Calculated properties

Ti<sub>2</sub>MgO<sub>4</sub> [Fd-3m, No. 227], +3% equibiaxial strain in (110); HSE06; lowest optical-branch frequency at the BZ center (negative for an imaginary mode): -211.9 1/cm
ordered Sn<sub>0.25</sub>Ge<sub>0.125</sub>Si<sub>0.625</sub> [P-42m, No. 111]; HISS; lowest optical-branch frequency at the BZ center (negative for an imaginary mode): 85.39 1/cm
LuBa<sub>2</sub>O<sub>3</sub>Br [P4/nmm, No. 129]; r²SCAN; lowest optical-branch frequency at the BZ center (negative for an imaginary mode): 36.37 1/cm; average high-frequency dielectric constant: 3.808; static refractive index n(0) averaged over directions: 1.951; Δn (n<sub>e</sub> − n<sub>o</sub>): 0.030
InZnPtBa [R3m, No. 160], uniaxial strain ε = -0.75% along [0001]; r²SCAN; lowest optical-branch frequency at the BZ center (negative for an imaginary mode): 61.23 1/cm
RhCaF<sub>6</sub> [R-3, No. 148]; SevenNet-l3i5 (machine-learned potential); lowest optical-branch frequency at the BZ center (negative for an imaginary mode): 94.34 1/cm
LiTlS [P3m1]; GGA-PBEsol; lowest optical-branch frequency at the BZ center (negative for an imaginary mode): 108.8 1/cm; average high-frequency dielectric constant: 7.495; static refractive index n(0) averaged over directions: 2.738; Δn (n<sub>e</sub> − n<sub>o</sub>): 0.141
BaB2PbO6 [R-3]; r²SCAN; lowest optical-branch frequency at the BZ center (negative for an imaginary mode): 79.12 1/cm; average high-frequency dielectric constant: 3.550; static refractive index n(0) averaged over directions: 1.884; Δn (n<sub>e</sub> − n<sub>o</sub>): -0.203
SrSeO<sub>4</sub> [I4<sub>1</sub>/a, No. 88], -2.25% equibiaxial strain in (001), other strain components zero; GGA-PBEsol; lowest optical-branch frequency at the BZ center (negative for an imaginary mode): 102.1 1/cm; average high-frequency dielectric constant: 3.270; static refractive index n(0) averaged over directions: 1.808; Δn (n<sub>e</sub> − n<sub>o</sub>): -0.011
NaLi3O2 [P-4m2]; PET-MAD-S 1.6+D3(BJ) (machine-learned potential); lowest optical-branch frequency at the BZ center (negative for an imaginary mode): 137.5 1/cm
TaMo5 [C2/m]; PET-MAD-S 1.6 (machine-learned potential); lowest optical-branch frequency at the BZ center (negative for an imaginary mode): 126.9 1/cm
B<sub>4</sub>PAs<sub>2</sub>Sb [Pmm2, No. 25]; GGA-PBEsol; lowest optical-branch frequency at the BZ center (negative for an imaginary mode): 119.7 1/cm
tetragonal BaO2 [I4/mmm], +0.75% uniaxial strain along [001]; GGA-PBEsol; lowest optical-branch frequency at the BZ center (negative for an imaginary mode): 160.4 1/cm; average high-frequency dielectric constant: 3.659; static refractive index n(0) averaged over directions: 1.913; Δn (n<sub>e</sub> − n<sub>o</sub>): 0.053 [expt.: unstrained BaO2 (I4/mmm): refractive index = 1.775 (at 589 nm, middle principal value)]